Calculated properties

We ran HSE06+BSE on beta-tridymite SiO2 in P63/mmc (+2.25% shear strain between [11-20] and [0001]) and found that its binding energy of the lowest Q = 0 exciton is 1.377 eV and its refractive index n at 589 nm with electron-hole interaction is 1.496. In the lab, unstrained SiO2 (tridymite, P63/mmc) shows a refractive index of 1.47 (mean index, high-temperature form). In the lab, unstrained SiO2 (α-quartz, P3121) shows an exciton binding energy of 0.6 eV (single crystal, approximate, absorption edge minus first exciton peak).
We ran HSE06+BSE on KrF2 in P42/mnm (at 4 GPa) and found that its binding energy of the lowest Q = 0 exciton is 3.639 eV.
We ran HSE06+BSE on ScLiO2 in P63/mmc and found that its binding energy of the lowest Q = 0 exciton is 0.612 eV and its refractive index n at 589 nm with electron-hole interaction is 1.967.
When tricalcium aluminate in I4/mmm is calculated with HSE06+BSE, the binding energy of the lowest Q = 0 exciton is 0.913 eV and the refractive index n at 589 nm with electron-hole interaction is 1.873. Measurements on Ca3Al2O6 (cubic, Pa-3) find a refractive index of 1.71 (at 589 nm, light microscopy).
When TiZnCl₆ in Fm3̄m is calculated with HSE06+BSE, the binding energy of the lowest Q = 0 exciton is 1.119 eV.
When NiFr₂H₄ in I4/mmm is calculated with HSE06+BSE, the binding energy of the lowest Q = 0 exciton is 1.740 eV, the lowest optically allowed excitonic transition energy is 1.686 eV and the threshold energy for strong absorption (10 per micrometer) is 1.672 eV.
When GaAl₆ScN₈ in P3m1 (+1.2% uniaxial strain along [0001]) is calculated with HSE06+BSE, the binding energy of the lowest Q = 0 exciton is 0.597 eV, the lowest optically allowed excitonic transition energy is 3.671 eV, the threshold energy for strong absorption (10 per micrometer) is 3.644 eV, the reflectance (589 nm) is 14.88 % and the n at 589 nm is 2.256.
When ferroelectric orthorhombic hafnium oxide (+2.25% shear strain between [010] and [001]) is calculated with HSE06+BSE, the binding energy of the lowest Q = 0 exciton is 0.599 eV, the lowest optically allowed excitonic transition energy is 5.745 eV and the refractive index n at 589 nm with electron-hole interaction is 2.246. In experiments on unstrained HfO2 (phase not stated), the refractive index is 2.08 (at 600 nm, 298 K).
We ran HSE06+BSE on tetragonal zircon bismuth vanadate and found that its binding energy of the lowest Q = 0 exciton is 0.485 eV, its lowest optically allowed excitonic transition energy is 3.376 eV and its refractive index n at 589 nm with electron-hole interaction is 2.446. As measured, BiVO4 (phase not stated) has a refractive index of 2.45 (at 670 nm, mean index).
We ran HSE06+BSE on sodium hydrogen selenide in C2/m and found that its binding energy of the lowest Q = 0 exciton is 0.772 eV, its lowest optically allowed excitonic transition energy is 2.701 eV, its threshold energy for strong absorption (10 per micrometer) is 2.613 eV, its reflectance (589 nm) is 13.12 % and its n at 589 nm is 2.136.
When AgBGeO₄ in I4̄ is calculated with HSE06+BSE, the binding energy of the lowest Q = 0 exciton is 0.802 eV, the reflectance (589 nm) is 8.814 % and the n at 589 nm is 1.845.
We ran HSE06+BSE on GeBrF₃ in Cmc2₁ (at 3 GPa) and found that its binding energy of the lowest Q = 0 exciton is 1.873 eV and its refractive index n at 589 nm with electron-hole interaction is 1.698.